Simulation summary

DFT (r2SCAN) run on 21R-carborundum (R3m, no. 160) finished: energy above the convex hull = 0.0 meV/atom, cohesive energy (E_coh) = 6.44 eV/atom, mass density = 3.22 g cm⁻³; vs measured: SiC (phase not stated): cohesive energy = 1180 kJ/mol, density = 3.21 g/cm³ (platelets)
r2SCAN shifted to the HSE06 gap run on HKO8P2Zr (P2/c, no. 13) finished: photon energy at which the direct absorption coefficient reaches 1 μm⁻¹ = 6.25 eV, theoretical energy difference ΔE (absorption onset minus band gap) = 0.07 eV, photon energy at which the direct absorption coefficient reaches 10 μm⁻¹ = 6.61 eV, α at 589 nm (direct transitions only) = 0.00 per μm, ideal solar cell efficiency for a 0.5 μm thick absorber with direct absorption only = 0.0 %
DFT (r2SCAN) run on CoIrScSi2 (I-4m2, no. 119) finished: volume-normalised absorption cross-section of a small spherical particle in water over 400–700 nm = 17 μm²/μm³, volume-normalised absorption cross-section of a small spherical particle in water over 700–1350 nm = 5.4 μm²/μm³
r2SCAN+rVV10 run on AsGaLa4Se2 (P2/m, no. 10) finished: unscreened intraband plasma energy = 1.93 eV, minimum Drude plasma frequency over polarization directions = 1.87 eV, position of the lowest plasmon resonance = 11.69 eV, absorptance averaged over the solar spectrum in the opaque limit = 62 %, visible light transmittance of a 10 nm film = 54 %, width of the hyperbolic frequency range = 0.00 eV
DFT (r2SCAN) run on MgGaSn (I4mm), 119Sn Mössbauer spectrum finished: tin isomer shift referenced to SnO2 or CaSnO3 = 2.59 mm/s, quadrupole splitting ΔE_Q of Sn = 0.45 mm/s, EFG V_zz (Sn) = -5.46 ×10²¹ V/m², quadrupole asymmetry parameter for tin = 0.00
r2SCAN+rVV10 shifted to the HSE06 gap run on Cl2Mg3O6Te2 (C2/m, no. 12) finished: refractive index at 589 nm normal to the ab plane = 1.79, real part of the refractive index for E ∥ b at 589 nm = 1.86, refractive index n_a at 589 nm = 1.88
r2SCAN+rVV10 run on CuTa2S4 (P3m1) finished: mean Bader atomic volume of copper = 12.7 Å³, mean Bader atomic volume of tantalum = 13.0 Å³, mean Bader atomic volume of sulfur = 21.1 Å³
r2SCAN+U+rVV10 run on Cl6Cs2GeMn (Fm-3m, no. 225) finished: max. atomic-sphere spin moment m_s = 4.46 μB
r2SCAN+U run on CaMnSi2O6 (C2/c) finished: mean Bader atomic volume of calcium = 11.9 Å³, mean Bader atomic volume of manganese = 9.5 Å³, mean Bader atomic volume of silicon = 2.8 Å³, mean Bader atomic volume of oxygen = 14.8 Å³
DFT (r2SCAN) run on In2IrMgO6 (R3, no. 146) finished: theoretical minimum vertical gap between the valence and conduction bands = 0.30 eV
r2SCAN+rVV10 run on C4H12Cl4Se2Te (P21/c, no. 14) finished: elastic constant C11 = 14.5 GPa, elastic constant C12 = 13.2 GPa, elastic constant C13 = 6.1 GPa, elastic constant C22 = 22.5 GPa, elastic constant C23 = 9.9 GPa, elastic constant C33 = 19.5 GPa
DFT (r2SCAN) run on BaAg2SiSeS3 (Cm) finished: shortest Si–S bond length = 2.13 Å, shortest Si–Se bond length = 2.28 Å, shortest Ag–S bond length = 2.57 Å, shortest Ba–S bond length = 3.27 Å
DFT (r2SCAN) run on Al5HfPt (P4/mmm, no. 123) finished: imaginary part of the dielectric constant due to interband transitions at 0.5 eV = 54, imaginary part of the dielectric constant due to interband transitions at 0.75 eV = 33, imaginary part of the dielectric constant due to interband transitions at 1 eV = 23, imaginary part of the dielectric constant due to interband transitions at 1.25 eV = 22, imaginary part of the dielectric constant due to interband transitions at 1.5 eV = 27, imaginary part of the dielectric constant due to interband transitions at 2 eV = 19
r2SCAN+U run on Co3O6Y (C2/m, no. 12) finished: energy separation between the two highest valence bands = 0.13 eV
DFT (r2SCAN) run on EuO8PoV2 (I-4m2, no. 119) finished: magnetic moment at the Eu site = 6.38 μB
DFT (r2SCAN) run on AgGeSe4Sn2 (P2/m, no. 10) finished: EFG V_zz (Ag) = 0.76 ×10²¹ V/m², quadrupole asymmetry parameter for silver = 0.24, EFG V_zz (Ge) = -0.70 ×10²¹ V/m², quadrupole asymmetry parameter for germanium = 0.11, magnitude of the Ge quadrupole coupling constant = 3.34 MHz, Ge NQR frequency ν_NQR (highest line) = 0.556 MHz